Calculated properties

We ran a mean-field microkinetic model on rev-vdW-DF2 (worse than guessing on published processes) on thermal ALD of NiSi on Ni/Si-terminated NiSi(010) (axes b < a < c) from Ni(dmap)2, then SiH$_3$N(CH$_3$)$_2$ (doses: 10 Pa for 2 s then 100 Pa for 10 s, with 5 s purges, dmap: 1-dimethylamino-2-propoxide) (remark: this model missed its lab check; growth from the precursor alone may be false; the precursor already loosens a ligand as it lands; the model has no sink for the precursor's carbon, so any that stays limits growth; saturation is unsure, as dense layers rebuild the surface; by-products leave only because the model's crowding weakens their binding; unlimited, CVD-like growth from an endless supply of gas, off the film's composition, with solid C favoured; the amount may depend on the film's assumed reach) and found that its net Ni atom uptake per ALD cycle at 100 °C is 44 atoms/nm², its net Si atom uptake per ALD cycle at 100 °C is 87 atoms/nm², its net Ni atom uptake per ALD cycle at 200 °C is 49 atoms/nm² and its net Si atom uptake per ALD cycle at 200 °C is 98 atoms/nm².
When thermal ALD of Ni on Ni(111) from Ni(Me-amd)2, then H2O2 (doses: 10 Pa for 2 s then 100 Pa for 10 s, with 5 s purges, Me-amd: N,N'-dimethylacetamidinate) is calculated with a mean-field microkinetic model on optB88-vdW//rev-vdW-DF2 (worse than guessing on published processes) (remark: this model missed its lab check; the model has no sink for the precursor's carbon, so any that stays limits growth; self-limited growth, with solid C favoured), the net Ni atom uptake per ALD cycle at 200 °C is 1.9 atoms/nm².